## amorphous SiO2 surface with a coverage of 4.1 OH/nm², etch step (*O)2SiF2 + COF2(g) → (*O)SiF3 + *OCOF (COF2 breaking the Si-O back bond; once the site has reacted with 1 HF), at the Si that starts bonded to F at 1.57, F at 1.58, O at 1.59 and O at 1.61 Å, whose 1.61 Å bond breaks, 1.45 nm² cell
transition-state theory on r2SCAN+rVV10 results
remark: this method missed its lab check on barriers; one patch of a glass that a learned potential made; one site of one small amorphous model; the surface is metastable, as it has a lower form
log10 of the rate of crossing the barrier in s⁻¹ (from the gas at 1 Torr, per free site, 25 °C): -21.1
log10 of the rate of crossing the barrier in s⁻¹ (from the gas at 1 Torr, per free site, 250 °C): -11.9
log10 of the rate of crossing the barrier in s⁻¹ (from the gas at 1 Torr, per free site, 600 °C): -6.8
log10 of the rate constant of crossing the barrier in s⁻¹ (from the adsorbed state, 25 °C): -18.9
log10 of the rate constant of crossing the barrier in s⁻¹ (from the adsorbed state, 250 °C): -6.1
log10 of the rate constant of crossing the barrier in s⁻¹ (from the adsorbed state, 600 °C): 0.7

## hydrogen-passivated silicon (001) 2×1 surface at −3.0% strain parallel to the surface, reaction SiH4(g) + H* → SiH3* + H2(g) (exchange with a surface group; the molecule's Si atom gives one of its own H atoms to the leaving group, and takes the surface's) at a surface Si atom, 2.22 nm² cell
transition-state theory on rev-vdW-DF2//r2SCAN+rVV10 results
remark: not checked against measurements
log10 of the rate of crossing the barrier in s⁻¹ (from the gas at 1 Torr, per free site, 400 °C): -10.2
log10 of the rate of crossing the barrier in s⁻¹ (from the gas at 1 Torr, per free site, 600 °C): -6.5
log10 of the rate of crossing the barrier in s⁻¹ (from the gas at 1 Torr, per free site, 800 °C): -4.1
log10 of the rate of crossing the barrier in s⁻¹ (from the gas at 1 Torr, per free site, 1000 °C): -2.4

## NH2/NH-terminated β-Si3N4(0001) (6.0 and 6.0 nm⁻², respectively), etch step (*N)2SiF2 + NH3(g) → (*N)SiF2(NH2) + *NH (NH3 breaking the Si-N back bond; once the site has reacted with 1 HF; the site also has a dative bond to *NH2), 1.50 nm² cell
transition-state theory on ωB97M-V//r2SCAN+rVV10 with a CCSD(T) cluster correction results
remark: r2SCAN+rVV10 missed its lab check on barriers
log10 of the rate of crossing the barrier in s⁻¹ (from the gas at 1 Torr, per free site, 25 °C): -18.7
log10 of the rate of crossing the barrier in s⁻¹ (from the gas at 1 Torr, per free site, 250 °C): -10.0
log10 of the rate of crossing the barrier in s⁻¹ (from the gas at 1 Torr, per free site, 600 °C): -5.3
log10 of the rate constant of crossing the barrier in s⁻¹ (from the adsorbed state, 25 °C): -14.9
log10 of the rate constant of crossing the barrier in s⁻¹ (from the adsorbed state, 250 °C): -3.7
log10 of the rate constant of crossing the barrier in s⁻¹ (from the adsorbed state, 600 °C): 2.2

## Si0.5Ge0.5(100)-(2×1), with one H on each dimer atom, etch step (*Ge)(*Si)Si(OH)2 + H2O(g) → (*Si)Si(OH)3 + *GeH (H2O breaking the Si-Ge back bond; once the site has reacted with 1 H2O), at the Si that starts bonded to O at 1.64, O at 1.65, Si at 2.36 and Ge at 2.40 Å, whose 2.40 Å bond breaks, 1.22 nm² cell
transition-state theory on rev-vdW-DF2//r2SCAN+rVV10 results
remark: r2SCAN+rVV10 missed its lab check on barriers; one random arrangement of the alloy
log10 of the rate of crossing the barrier in s⁻¹ (from the gas at 1 Torr, per free site, 25 °C): -9.5
log10 of the rate of crossing the barrier in s⁻¹ (from the gas at 1 Torr, per free site, 250 °C): -4.8
log10 of the rate of crossing the barrier in s⁻¹ (from the gas at 1 Torr, per free site, 600 °C): -2.1
log10 of the rate constant of crossing the barrier in s⁻¹ (from the adsorbed state, 25 °C): -6.2
log10 of the rate constant of crossing the barrier in s⁻¹ (from the adsorbed state, 250 °C): 1.4
log10 of the rate constant of crossing the barrier in s⁻¹ (from the adsorbed state, 600 °C): 5.4